With DFT (r2SCAN), we obtain for an In atom (bonded to 5 O at 2.08 to 2.28 Å) in amorphous-phase InGaZnO4 (non-defective cell, melt-quench realization 5) (remark: such values missed their lab check, which had only other elements; a learned potential made the glass) a quadrupole coupling C_Q of ¹¹⁵In of 114 MHz and a field-gradient asymmetry η of 0.50.